Q: What does r2SCAN give for B on the Si site in HP-clinoenstatite magnesium metasilicate (substituted fraction x = 1/8)?
A: The substitutional energy is 3.95 eV.

Task: estimate the r2SCAN+rVV10 result for Se substituting for Br (2-fold site) in RbLaTl2Br6 in R3 (16.7% Se).
Answer: total magnetic moment per cell 1 μB and largest on-site spin moment 0.384 μB

Q: What does LDA give for HfTaNiSi2 in C2/m?
A: The electronic density of states near the Fermi level (within about 0.2 eV) is 0.493 states/eV per atom.

Q: What does HSE06 give for As on the Ge site (site 1 of 3) in Si8C5Ge3 in Cm (substituted fraction x = 1/6)?
A: The substitutional energy is -0.07 eV.

Task: estimate the WC result for the (001) surface of Na4TlI5 in Immm (11.5 Å film) (remark: doubtful: it includes the strain energy of another functional's geometry).
Answer: specific surface energy 0.27 J/m²

Task: estimate the HSE06 result for the (001) surface plane of FrGaS2 in C2/c (d_slab = 8.2 Å).
Answer: mean distance to the closest neighbouring atom 2.556 Å, separation of the film's two opposite outermost atomic planes 7.356 Å and shortest interatomic distance 2.095 Å

Task: estimate the LDA result for LaTeO4F in C2/m (remark: doubtful: it includes the strain energy of another functional's geometry).
Answer: ΔHf -2.37 eV/atom

Q: What does HISS give for NbRh5In4 in P4/mmm?
A: The computed Eg is 0.00 eV.

Q: What does PET-OMAD-S (machine-learned potential) give for a neutral Nb vacancy in NbAlC in P4/nmm (48-atom cell, from the pure elements) (remark: doubtful: the cell isn't fully relaxed)?
A: The formation enthalpy is 4.46 eV.

Task: estimate the PET-MAD-S 1.6 (machine-learned potential) result for W2Mo2S2Te5Se in Cm (remark: doubtful: it includes the strain energy of another functional's geometry).
Answer: ΔHf -0.42 eV/atom

Q: What does HSE06 give for the (010) surface plane of MoInO4 in Cmmm (d_slab = 10.2 Å)?
A: The total magnetic moment per atom is 0.17 Bohr magnetons per atom.

Q: What does PBEsol give for Co on the Pd site in Pd3In in Pm-3m (substituted fraction x = 1/24)?
A: The substitutional energy is 0.95 eV.

Q: What does HSE12 give for Co3Pd5Ni2 in P3m1?
A: The electronic density of states near the Fermi level (within about 0.4 eV) is 0.334 states/eV per atom, the electron spin polarization in an energy window around EF is -36.90 % and the largest on-site spin moment is 2.354 μB.

Task: estimate the PBEsol+U result for TiMn2O6 in P-31m (remark: not the ground state).
Answer: reciprocal of the direction-averaged inverse hole effective mass 1.333 m_0 and largest on-site spin moment 2.837 μB

Q: What does HSE06 give for the (100) surface plane of Au4Ag5In in C2/m (d_slab = 7.2 Å)?
A: The workfunction is 4.26 eV.

Q: What does HSE06 give for a neutral missing O atom (site 3 of 7) in LiBi4Nb3O14 in C2/c (44-atom supercell)?
A: The average displacement of first-nearest-neighbor atoms away from the defect site is 0.110 Å and the maximum host-atom displacement Δr_max is 0.477 Å.